Simulation summary

compound	symmetry	theory	remark	total energy with respect to the Aea2 structure [meV per atom]
SO2 (sulfur dioxide)	I41/amd	PBE0-1/3	doubtful: it includes the strain energy of another functional's geometry	1501